formula	space group	functional	K_0 [GPa]
orthorhombic SrYTi2O6 (strontium yttrium titanium oxide)	Pmn2_1	DFT (r2SCAN)	192
orthorhombic HgZnTe2 (mercury zinc telluride)	Pna2_1	r2SCAN+rVV10	47
BaVO3	C2221	r2SCAN+U	126
rhombohedral intermetallic SrCu2Be	R-3m	DFT (r2SCAN)	60
rhombohedral La2Sr3Ge2S4	R-3m	r2SCAN+rVV10	61
rhombohedral MgTaN2 (magnesium tantalum nitride)	R-3m	DFT (r2SCAN)	236
tetragonal Ti5ON4	I4/m	DFT (r2SCAN)	276
HgIn2Se2	P-6m2	DFT (r2SCAN)	16
monoclinic Al2Ge2O7	P2/m	DFT (r2SCAN)	213
Be5Te4S	I-4m2	r2SCAN+rVV10	66
Li6Cd5SnSb4	I-4	DFT (r2SCAN)	41
Cd2Sn2Sb3P	C2	r2SCAN+rVV10	49
rhombohedral Li3Ni3TaO7 (lithium nickel tantalum oxide)	R3	r2SCAN+U	144
tetragonal Li4CuAgSb2 (lithium copper silver antimonide)	I-42d	r2SCAN+rVV10	55
Cs4CdBi2	R-3m	DFT (r2SCAN)	9
AlCr2Te4	Fd-3m	DFT (r2SCAN)	55